Formula & Case & Functional & Remark & Result \\
\hline
amorphous SiO2 slab with an areal density of 4.1 OH per nm² & etch step (*O)2Si(OH)2 + HF(g) → (*O)SiF(OH)2 + *OH (HF breaking the Si-O back bond, with a neighbouring group of the surface as the proton's relay), Si site, starting Si-O bonds (Å): 1.60, 1.63, 1.64, 1.64, cell 1.45 nm² & r²SCAN+rVV10 & one patch of a glass that a learned potential made; one site of one small amorphous model; the surface is metastable, as it has a lower form & Bader charge of the reacting Si atom at the transition state 3.35 e; Bader charge of the reacting F atom at the transition state -0.86 e \\
non-crystalline GeSe2 & reaction Se-Se + HF → Se-F + H-Se of one molecule with one Se-Se bond, at one 2.31 Å bond picked as typical, with the attacked Se bonded to 1 Se and 1 Ge, and the leaving Se to 1 Se and 1 Ge at an angle of 100° to the bond & r²SCAN+rVV10 & a learned potential made the glass; the attacked bond doesn't fully break & ZPE of the transition state minus that of the free gas and the empty glass -0.04 eV; change in zero-point energy on reaction (from the free molecule and the empty glass) -0.03 eV \\
SiGe (F-43m) with Bi on 3.12% of the Si sites (7.3×10²⁰ cm⁻³) & ordered alloy, periodic array of neutral dopants, at the undoped r2SCAN lattice, no spin-orbit coupling & r2SCAN & not checked against measurements; the Fermi level is uncertain & EF − EC 0.211 eV \\
gas-phase ion-pair formation e⁻ + SnMe3(NMe2) → SnMe2(NMe2)⁺ + CH3⁻ + e⁻ & - & B2GP-PLYP-D3(BJ)//ωB97X-D3(BJ) & not checked against measurements & thermodynamic threshold energy at 0 K 8.73 eV \\
β-trisilicon tetranitride & phosphorus incorporated on the nitrogen sublattice (P_N), charge -1, spin 1/2, on the N site with 3 Si at a mean 1.74 Å, about C1 symmetry, nucleus: Si with 3 N at 1.75 to 1.76 Å, 1 P at 2.18 Å and 1 Si at 2.45 Å, with the most spin & HSE06 & this charge is never the stable one; the isotropic part lacks core polarization & weakest principal silicon-29 hyperfine coupling -238 MHz; ²⁹Si hyperfine parameter A2 (principal values ordered by magnitude) -239 MHz; largest-magnitude principal component of A(²⁹Si) -341 MHz \\
bare Co(0001) versus amorphous SiO2 with 4.1 OH per nm² & initial uptake of tricarbonyl(trimethylenemethane)ruthenium after the inhibitor 3-hexyne (100 Pa; a full layer wherever it stays), precursor at 10 Pa & transition-state theory on rev-vdW-DF2//r²SCAN+rVV10 (no better than guessing on published processes) & this method missed its lab check on sticking probabilities; first steps on ideal surfaces, not a film's selectivity; one patch of a glass that a learned potential made; the limits are for a further step that takes 1 s or no time; the reference surface relaxed to a lower form; the slab has a lower form; this approach missed its lab check on selectivity; uptake on Co(0001) is rough & lower bound on log10 of the ratio of uptake rates, Co(0001) to SiO2, at 250 °C -18.6; lower bound on log10 of the ratio of uptake rates, Co(0001) to SiO2, at 350 °C -15.7; upper limit of log10 of the uptake rate on Co(0001) over that on SiO2 at 250 °C -16.2; upper limit of log10 of the uptake rate on Co(0001) over that on SiO2 at 350 °C -11.7 \\
3-layer stack of BN in Ab Ca Ab stacking & stacking sequence read from the bottom up, capital letters denote anions & LDA & not checked against measurements & in-plane lattice parameter a constrained to the monolayer value 2.489 Å; electrostatic potential of the top vacuum region relative to the bottom one 0.0 mV; 2D polarization Pz (+z upward, normal to the layers) 0.000 pC/m \\
vacancy-compensated Pr-doped HfO2 (monoclinic, P21/c) with 6.25% Pr on cation sites and 1.56% vacancies on O sites & fully relaxed, single Hf30Pr2O63 SQS & r²SCAN+rVV10 & not checked against measurements & pseudocubic short-axis length 5.112 Å; intermediate pseudocubic lattice parameter 5.222 Å; longest cell edge in the pseudocubic setting 5.270 Å \\
model native oxide of Mo: a-MoO3, 4.1 OH nm⁻² & reaction C4H9S* → C4H8 + SH* at a full inhibitor layer of butanethiol (bound by BuSH + OH* → C4H9S* + H2O; 4.1 per nm²), in-plane cell area 1.46 nm² & transition-state theory on HSE06-D3(BJ)//r²SCAN+rVV10 & r2SCAN+rVV10 missed its lab check on layers' densities and losses; its electronic state is in doubt; may be too low, as electrons probably enter the slab's coarsely sampled conduction band; one patch of a glass that a learned potential made & Arrhenius activation energy of the forward reaction at 250 °C 2.02 eV; 250 °C rate constant in the forward direction, as log10(k/s⁻¹) -5.8; log10 of the back-reaction rate constant in s⁻¹ at 250 °C 1.4; Arrhenius activation energy for desorption of the gaseous product at 250 °C 0.57 eV; log10 k in s⁻¹ for the product desorption step at 250 °C 10.7 \\
bare Au(111) & ordered monolayer of the thiol C4H10S (R-SH → RS* + ½ H2, R = butyl), 5.49 molecules per nm², 2 per cell & rev-vdW-DF2 & this kind of calculation missed its lab check; without the metal adatoms that real thiolates bind; such tilts were far too large; without the herringbone reconstruction & average angle between the molecular tails and the surface normal 20.5 degrees \\
a Si dangling bond (backed by three O) with added H near the interface of SiO2 on Si(110) & 4.3 Å into the amorphous SiO2 from interface 2 & r2SCAN & one site in one model; shallow levels aren't counted; a lower structure may be missing & stable charge state throughout the Si band gap 0.00 e \\
hydroxylated m-HfO2(001) surface at a bridging OH coverage of 7.6 nm⁻² & band of the symmetric C-H stretch of CH3 bonded to Si (3 modes per cell) at the reacting site after the step O-H* + SiMe3(NMe2) → O-SiMe3* + HNMe2, 1.1 nm² per periodic cell & rev-vdW-DF2 & such values missed their lab check in r2SCAN+rVV10; the product may have lower forms & intensity-weighted mean harmonic frequency 2930 cm-1 \\